Simulation summary

| compound | symmetry | case | functional | vacuum work function [eV] |
|---|---|---|---|---|
| Pd2La2AsPO2 | P4mm | (101)-oriented surface, outermost layer As, subsurface PdO | DFT-r2SCAN | 4.15 |
| La4Sb3 | I-43d | (211) surface, ending in La over La and Sb | r2SCAN+rVV10 | 2.37 |
| La6Ir2O | P21/c | (10-1) surface, ending in Ir over La | DFT-r2SCAN | 3.02 |
| Ir2Ho | Fd-3m | (100)-oriented surface, outermost layer half a plane of Ho, subsurface 2 Ir | DFT-r2SCAN | 3.89 |
| A15 AuZr3 | - | (110)-oriented surface, outermost layer Au, subsurface Zr | DFT-r2SCAN | 4.18 |
| α-Ta3Ge | - | (100)-oriented surface, outermost layer Ta, subsurface Ta and Ge | DFT-r2SCAN | 3.73 |
| GaPtPdSc | F-43m | (111)-oriented surface, outermost layer half a plane of Pd, subsurface Sc | DFT-r2SCAN | 3.53 |
| Au2MgY | Fm-3m | (110)-oriented surface, outermost layer Au2MgY, subsurface Au2MgY | DFT-r2SCAN | 3.44 |
| CuPtLaCa | Amm2 | (001)-oriented surface, outermost layer Ca, subsurface Cu | DFT-r2SCAN | 2.34 |
| Rh5Sc4Ca | P4/mmm | (100)-oriented surface, outermost layer CaSc4, subsurface 5 Rh | DFT-r2SCAN | 3.21 |
| LaPS | Pnma | (100)-oriented surface, outermost layer P, subsurface LaS | DFT-r2SCAN | 3.38 |
| InPd2Y2 | P4/mbm | (100)-oriented surface, outermost layer In, subsurface Pd | DFT-r2SCAN | 4.12 |